DFT results

crystal & symmetry & case & method & remark & result \\
\hline
3C-SiC & - & vacancy on the Si sublattice neighboring the H interstitial (V(Si)–H(i)), 3C polytype, charge 0, spin 3/2, about C3v symmetry, nucleus: Si with 4 C at 1.88 to 1.89 Å, 4.61 Å from the atom with the most spin, mean of 3 alike & DFT-HSE06 & a state with opposed spins is lower; not HSE06's ground state & net spin on the atom (in its Voronoi cell) 0.007 electrons; net s spin on the atom (in its PAW sphere) 0.001 electrons; net p spin on the atom (in its PAW sphere) 0.003 electrons; net d spin on the atom (in its PAW sphere) 0.001 electrons \\
baddeleyite-type HfO2 & - & La at the Hf position neighboring the H interstitial (La(Hf)–H(i)), charge -1, spin 1/2, about C1 symmetry, nucleus: Hf with 7 O at 2.03 to 2.26 Å and 1 H at 2.37 Å, with the most spin & DD-PBE0 on HSE06 geometries & this charge is never the stable one & net spin on the atom (in its Voronoi cell) 0.312 electrons \\
α-quartz SiO2 & P3_221, trigonal & As at the Si position neighboring P at the Si position (AsSi–PSi), charge -1, spin 1/2, about C1 symmetry, nucleus: P with 4 O at 1.45 to 1.57 Å, part of the defect, 3.87 Å from the atom with the most spin & DD-PBE0 on HSE06 geometries & this charge is never the stable one & net spin on the atom (in its Voronoi cell) 0.004 electrons \\
diamond cubic Si & Fd-3m, cubic & substitutional Sn impurity neighboring a substitutional Zn impurity (SnSi–ZnSi), charge -1, spin 1/2, about C3v symmetry, nucleus: Si with 4 Si at 2.35 to 2.36 Å, 3.91 Å from the atom with the most spin, mean of 3 alike & PBEsol on HSE06 geometries & - & net spin on the atom (in its Voronoi cell) 0.028 electrons \\
β-Si3N4 & P63/m & Y on Si's site, charge 0, spin 1/2, about Cs symmetry, nucleus: Si with 4 N at 1.65 to 1.78 Å, 3.72 Å from the atom with the most spin, mean of 2 alike & DD-PBE0 on HSE06 geometries & - & net spin on the atom (in its Voronoi cell) 0.000 electrons \\
cubic Y2O3 & Ia-3 & vacancy of O next to a vacancy of O, charge +1, spin 1/2, about C2 symmetry, nucleus: Y with 5 O at 2.21 to 2.29 Å, 4.15 Å from the atom with the most spin, mean of 2 alike & DD-PBE0 on HSE06 geometries & - & net spin on the atom (in its Voronoi cell) 0.080 electrons \\
ordered Hf0.5Zr0.5O2 & Pc, monoclinic & Ti at the Hf position (TiHf), polar orthorhombic phase, Hf and Zr in alternate (001) planes, charge +2, spin 1, about C1 symmetry, nucleus: Hf with 7 O at 2.11 to 2.22 Å, 3.28 Å from the atom with the most spin & r²SCAN on HSE06 geometries & a lower, rearranged state exists & net spin on the atom (in its Voronoi cell) -0.009 electrons \\
2H-AlN & - & vacancy on the Al sublattice (VAl), charge -2, spin 1/2, about Cs symmetry, nucleus: Al with 4 N at 1.88 to 1.90 Å, 4.62 Å from the atom with the most spin, mean of 2 alike & PBEsol on HSE06 geometries & - & net spin on the atom (in its Voronoi cell) 0.003 electrons \\